Simulation summary

- P63mc GaN containing 1.2×10²¹ cm⁻³ of Ti_Ga substitutional defects (2.78% of Ga sites), neutral dopants repeated periodically, r2SCAN lattice constants of the undoped host, site symmetry m (Cs), SOC neglected: LAK on r2SCAN geometries (remark: not checked against measurements; another form is close in energy, and other methods may prefer it; dopant states pin the Fermi level, so the carrier count is an estimate) first moment of the minority-spin Ti d-derived conduction-band level, measured from the VBM 4.89 eV, lowest energy of the minority-spin Ti d-like level lying in the conduction band, measured from the valence-band maximum 4.26 eV, upper edge of the minority-spin Ti d resonance in the conduction band relative to the VBM 5.45 eV, fractional occupation of the conduction-band Ti d level in the minority spin channel 0.0 %, share on Ti of the minority-spin Ti d level in the conduction band 58 %